Calculated properties

Pt6LaB2 (space group C2/m) was studied in DFT (r2SCAN), where its total magnetic moment per atom equals 0.00 μ_B/atom.

Within DFT (r2SCAN), Os2BaB2 (space group I4/mmm) is found to have a total magnetic moment per atom of 0.00 μ_B/atom.

Hf2MnInPb2 (space group P4/mmm) was studied in DFT (r2SCAN) (remark: the magnetic order is undecided), where its total magnetic moment per atom equals 0.00 μ_B/atom.

MgAc2O4 (space group Cmce) was studied in DFT (r2SCAN), where its total magnetic moment per atom equals 0.00 μ_B/atom.

Within DFT (r2SCAN), TiYNaO4 (space group Pnma) is found to have a total magnetic moment per atom of 0.00 μ_B/atom.

ScLiCs2Cl6 (space group P-3m1) was studied in r2SCAN+rVV10, where its total magnetic moment per atom equals 0.00 μ_B/atom.

GaAl4Ge3Te4 (space group Pmn21) was studied in r2SCAN+rVV10, where its total magnetic moment per atom equals 0.00 μ_B/atom.

Ta3LaB2 (space group P6/mmm) was studied in r2SCAN+rVV10, where its total magnetic moment per atom equals 0.00 μ_B/atom.

Within DFT (r2SCAN), AgNaO2 (space group C2/m) is found to have a total magnetic moment per atom of 0.00 μ_B/atom.

Pt2PdCs2O4 (space group C2/m) was studied in r2SCAN+rVV10, where its total magnetic moment per atom equals 0.00 μ_B/atom.

ordered Cs0.5Rb0.5H (space group Fm-3m) was studied in r2SCAN+rVV10, where its total magnetic moment per atom equals 0.00 μ_B/atom.

Within DFT (r2SCAN), PbAu2P2 (space group Cmcm) is found to have a total magnetic moment per atom of 0.00 μ_B/atom.

Within vdW-DF3-opt2, Ta2ThO4N2 (space group C2/m) is found to have a total magnetic moment per atom of 0.00 μ_B/atom.

Within r2SCAN+rVV10, YbCs2I2Br2 (space group Cmmm) is found to have a total magnetic moment per atom of 0.00 μ_B/atom.

Within DFT (r2SCAN), Ti3Hg2C2 (space group R-3m) is found to have a total magnetic moment per atom of 0.00 μ_B/atom.

Within DFT (r2SCAN), TiEuN2 (space group Pmmn) is found to have a total magnetic moment per atom of 1.74 μ_B/atom.

Within DFT (PBE), PtV8 (space group I4/mmm) is found to have a total magnetic moment per atom of 0.00 μ_B/atom.

NaCl-type thorium monocarbide was studied in DFT (PBE), where its total magnetic moment per atom equals 0.00 μ_B/atom.

Within r2SCAN+rVV10, scheelite-type sodium bismuth tungstate (space group I-4) is found to have a total magnetic moment per atom of 0.00 μ_B/atom.

Within DFT (r2SCAN), ZnK2GeO4 (space group I-4) is found to have a total magnetic moment per atom of 0.00 μ_B/atom.

Within DFT (r2SCAN), cubic cesium lithium molybdate is found to have a total magnetic moment per atom of 0.00 μ_B/atom.

chalcopyrite In0.5Ga0.5P (space group I-42d) was studied in r2SCAN+rVV10, where its total magnetic moment per atom equals 0.00 μ_B/atom.

Mo2Y3Si3 (space group P63/mcm) was studied in DFT (r2SCAN), where its total magnetic moment per atom equals 0.00 μ_B/atom.

Within DFT (r2SCAN), Bi2Pt3Se2 (space group I213) is found to have a total magnetic moment per atom of 0.00 μ_B/atom.

LuTlS2 (space group P63/mmc) was studied in r2SCAN+rVV10, where its total magnetic moment per atom equals 0.00 μ_B/atom.

Within r2SCAN+rVV10, BaNaI3 (space group R-3) is found to have a total magnetic moment per atom of 0.00 μ_B/atom.

Zr2GeSb3 (space group Pmc21) was studied in DFT (r2SCAN), where its total magnetic moment per atom equals 0.00 μ_B/atom.

SnPd2Ca5 (space group I4/mcm) was studied in DFT (r2SCAN), where its total magnetic moment per atom equals 0.00 μ_B/atom.

RhH2 (space group Fm-3m) was studied in r2SCAN+rVV10, where its total magnetic moment per atom equals 0.00 μ_B/atom.

Within r2SCAN+U, MoTaNaO6 (space group Ima2) is found to have a total magnetic moment per atom of 0.00 μ_B/atom.

Within DFT (r2SCAN), Cu3Eu2P4 (space group P-4m2) (remark: the magnetic order is undecided) is found to have a total magnetic moment per atom of 1.51 μ_B/atom.

Within DFT (r2SCAN), Re2P (space group Pnma) is found to have a total magnetic moment per atom of 0.00 μ_B/atom.